Computed values

RPBE gives S substituting Si at the Σ3 (112)[11̄0] symmetric tilt GB in Fm3̄m fluorite CoSi₂ (Γ = 1/1.04 atoms/nm²) (remark: not checked against measurements) an impurity segregation energy at the most favourable site with respect to a substitutional lattice site in bulk CoSi₂ (negative = exothermic) of -0.26 eV.